DFT results

DFT-LDA run on RbFeSe2 (C2/c) finished: largest local spin magnetic moment μ_spin = 3.269 μ_B; vs measured: ordered moment 2.66 μB (for Fe, moment perpendicular to chain)
r2SCAN meta-GGA run on NaSr2Ta3O9 (P-3m1), v(O)× center (5-fold site), supercell size: 30 atoms finished: electronic density of states near the Fermi level (within about 0.4 eV) = 0.268 states/eV per atom
rev-vdW-DF2 run on YFeI (C2/m) finished: net magnetization = 0.3 Bohr magnetons per atom
HSE06 hybrid DFT run on (110) KHgTlTe surface (F-43m), film 8.5 angstroms in thickness (remark: doubtful: the cells may differ in a second way, such as a distortion that only some of them made, so their differences needn't come from the stated change) finished: surface energy per unit area = 0.1 J m-2
r²SCAN+D3(BJ)-ATM run on TaNbCN (P3m1) finished: electronic density of states near the Fermi level (within about 0.4 eV) = 0.361 states/eV per atom
r2SCAN meta-GGA run on VNi2Si3 (R3m) finished: electronic density of states near the Fermi level (within about 0.4 eV) = 0.501 states/eV per atom
WC run on (100) BaPdP surface (I4_1md), film 6.6 angstroms in thickness finished: electronic density of states near the Fermi level (within about 0.2 eV) = 0.798 states/eV per atom
PBEsol+DMFT run on Co2NiAg (I4/mmm), (100) surface, 7.1 Å film finished: highest long-lived on-site d-electron moment in the paramagnetic (PM) phase = 1.643 μ_B, maximum short-time (τ = 0) d-shell moment = 1.866 μ_B
HSE06 hybrid DFT run on Ca8RhAg2 (C2/m), (100) surface, 8.7 Å film finished: electronic density of states near the Fermi level (within about 0.2 eV) = 0.491 states/eV per atom
r2SCAN meta-GGA run on Mg2Zn4SeTe5 (P3m1), neutral Zn-on-Mg antisite (site 1 of 2), 36-atom cell finished: average displacement of first-nearest-neighbor atoms away from the defect site = -0.106 Å, max. displacement of host atoms = 0.172 Å
SOGGA run on Y3TaPd12 (P4/mmm), neutral Pd vacancy (site 1 of 5), 32-atom cell finished: electronic density of states near the Fermi level (within about 0.4 eV) = 0.272 states/eV per atom
r2SCAN meta-GGA run on Hf4GeC2Bi (P-6m2), Sb(Ge) center, site fraction 1/4 finished: a-axis length = 3.377 Å, c = 13.91 Å, mean distance between the dopant and its 6 nearest neighbours = 2.923 Å, ΔV/V (per-atom volumes) = 1.163 %
r2SCAN meta-GGA run on KV5S8 (C2/m) finished: largest local spin magnetic moment μ_spin = 1.852 μ_B
HISS run on (110) LaInOSe2 surface (Aem2), film 10.6 angstroms in thickness finished: ionisation energy = 6.4 eV
DFT-LDA run on (11-20) CdGaAsS surface (R3m), film 4.0 angstroms in thickness (remark: doubtful: it includes the strain energy of another functional's geometry) finished: surface energy per unit area = 0.6 J m-2
DFT (PBEsol) run on Rb2SrCaAs2 (P-4m2), v(Sr)× center, supercell size: 24 atoms finished: total spin moment m_s of the cell = 1.998 μ_B, largest local spin magnetic moment μ_spin = 0.135 μ_B